Ru substituting for Ni at the coincidence interface of NiAl(110) with bcc Ta(110), 1 solute per 0.70 nm², 2:3 surface unit cell match, twist angle 0°, Ta strain 0.1% and 0.1% | RPBE (remark: the same calculation in r2SCAN missed its lab check; an idealized interface, with no sites tried inside the Ta; the conductor would break within itself first) | effect of solute on work of separation, per solute atom, Rice-Wang (positive = cohesion-enhancing, negative = embrittling), NiAl-side fracture surface carrying the solute: 0.23 eV
otherwise H-terminated Si(110), band of the P-H stretch of PH2 bonded to Si (2 modes per cell) at the reacting site after the step PH3(g) → PH2* + H* (at two bonded surface atoms (bare Si and bare Si)), A_cell = 1.3 nm² | r2SCAN+rVV10 (remark: not checked against measurements; the product may have lower forms) | IR intensity per cell with the field normal to the surface: 0.5 km/mol
HF-mediated Ge–O cleavage of Ge(OH)3-OSiH3 in water (cluster model for the oxide of SiGe), no extra explicit H2O, [etchant] = 1 M, alternative associative pathway, not the lowest found | ωB97M-V/C-PCM//B3LYP-D4 (remark: this method missed its lab check) | ΔG‡ at 25 °C (maximum rise in G from the reactants or any prior minimum): 84.3 kJ/mol
bond scission of adsorbed POF3 that gives PF3* and O* on platinum (111) | RPBE//rev-vdW-DF2 (remark: the barrier may be too low, as DFT didn't follow the whole path) | apparent activation barrier, referenced to the gas-phase reactant: 1.36 eV
bare Co(0001), O atom (in CH2O; bonded to C, and to 3 Co of the surface) of the adsorbed product of the step OMe* → H2C=O* + H* (earlier: OMe is adsorbed alone), coverage 1.19 per nm² | RPBE ΔSCF on r2SCAN+rVV10 geometries (remark: not checked against measurements; the product may have lower forms) | core-level O 1s binding-energy shift (relative to O bonded to H and C in gaseous MeOH, after adding the adsorbate-free surface's work function): -2.95 eV
amorphous InGaZnO_x (In/Ga/Zn molar ratio 1/4/1), O atom (neighbours Ga at 1.84 Å (which has 4 O), Ga at 1.84 Å (3 O), Ga at 1.95 Å (6 O); 2.94 Å from the defect) at an O vacancy with one H 3.7 Å away (charge 0; as H on metal; the missing O was bonded to 3 Ga; the metals nearest to the vacant site are Ga at 1.5 Å, Zn at 2.1 Å, Ga at 2.6 Å, Ga at 3.1 Å and In at 4.0 Å) | HSE06 on r2SCAN geometries (remark: a learned potential made the glass; this form is never the stable one in HSE06) | s-orbital spin population in the atom's PAW sphere: 0.006 electrons | p-orbital spin population in the atom's PAW sphere: 0.068 electrons
TiN (Fm-3m), ordered alloy with Si on 1 of 8 N sites, neutral Ti8N7Si cell of symmetry Fm-3m, in tension along [100], other stresses relaxed | r²SCAN | strain perpendicular to both the pulling direction and [010] at 1% axial extension: -0.2 % | strain perpendicular to both the pulling direction and [010] at 2.5% axial extension: -0.4 % | strain perpendicular to both the pulling direction and [010] at 5% axial extension: -0.8 % | strain perpendicular to both the pulling direction and [010] at 7.5% axial extension: -1.2 % | strain perpendicular to both the pulling direction and [010] at 10% axial extension: -1.5 % | strain perpendicular to both the pulling direction and [010] at 12.5% axial extension: -1.9 %
adsorbed CH3CC → adsorbed CH2CC + adsorbed H on η2-CuAl(001) with Al/Cu termination, lattice axes labelled so that b < c < a | harmonic transition-state theory on rev-vdW-DF2 (remark: this method missed its lab check on barriers) | 200 °C forward rate constant, log10(k/s⁻¹): -1.3 | 300 °C forward rate constant, log10(k/s⁻¹): 0.9 | 400 °C forward rate constant, log10(k/s⁻¹): 2.4 | log10 of the reverse rate constant in s⁻¹ at 300 °C, per site at unit coverages: 1.8
amorphous Al2O3 with 7.2 OH per nm², surface Al atom (bonded to 5 O, and to N of the adsorbate; 1.9 Å below the adsorbate-free surface's top heavy atom) beside intact adsorbed (3-aminopropyl)triethoxysilane, coverage 0.45 per nm² | PBEsol ΔSCF on r2SCAN+rVV10 geometries (remark: its lab check passed, but had no case like this; one small patch, and a learned potential made the glass; the surface is metastable, as it has a lower form; its calibration, in a metal, may not carry over) | Al 2p3/2 core ionization energy (relative to the vacuum level of the surface with no adsorbate, calibrated using one experimental peak): 79.30 eV
PtAl2 (platinum dialuminide) (Fm-3m, cubic), vacancy-assisted iron migration, substituting for Al, as a complex with a vacant Al site | RPBE on r2SCAN geometries (remark: the same calculation in r2SCAN missed its lab check) | E_a for diffusion at constant c_v: 0.87 eV
SiC (silicon carbide) (F-43m, cubic), under [110] uniaxial compressive stress | r²SCAN | transverse strain ε_⊥ orthogonal to [001] and the load under an applied compressive strain of 0.8%: -0.1 % | transverse strain ε_⊥ orthogonal to [001] and the load under an applied compressive strain of 2%: -0.1 % | transverse strain ε_⊥ orthogonal to [001] and the load under an applied compressive strain of 4%: -0.3 % | transverse strain ε_⊥ orthogonal to [001] and the load under an applied compressive strain of 6%: -0.4 % | transverse strain ε_⊥ orthogonal to [001] and the load under an applied compressive strain of 8%: -0.5 % | transverse strain ε_⊥ orthogonal to [001] and the load under an applied compressive strain of 10%: -0.7 %
reaction Rh(acac)(CO)2* + O* → Rh(CH3C(O)CHC(CH2)O)(CO)2* + OH* on Rh(211) precovered with 7.9 O per nm², 1.78 nm² cell, acac: acetylacetonate | harmonic transition-state theory on r2SCAN+rVV10//rev-vdW-DF2 (remark: the same calculation in rev-vdW-DF2 missed its lab check on clean surfaces' barriers; the surface itself rearranges; the layer rearranges into a higher form than its reference, and a lower one may exist; the barrier may be too high, as the path starts above the reactants' lowest state; the slab's lower magnetic state isn't used; may be too fast, as any rise to the separated fragments isn't counted) | log10 of the forward rate constant in s⁻¹ at 200 °C, per site at unit coverages: 2.7 | log10 of the forward rate constant in s⁻¹ at 300 °C, per site at unit coverages: 4.3 | log10 of the forward rate constant in s⁻¹ at 400 °C, per site at unit coverages: 5.4